Calculated properties

## Si3N4 (amorphous, 4.3 NH2 + 4.3 NH per nm²), surface N atom (bonded to H and 2 Si, and to Hf of the adsorbate; donating an H bond to N; 2.1 Å below the adsorbate-free surface's top heavy atom) beside the adsorbed product of the step N-H* + Hf(NMe2)4 → N-Hf(NMe2)3* + HNMe2, adsorbed at an areal density of 0.86/nm²
r2SCAN on r2SCAN+rVV10 geometries results
remark: one small patch, and a learned potential made the glass; the surface is metastable, as it has a lower form; the product may have lower forms
Bader charge of N (ground state): -1.94 e
Bader charge of N (with the core hole, counting its charge): -1.58 e